- α-Ag2S: LDA modulus of rigidity (G) 11 GPa, Young's modulus of elasticity 30 GPa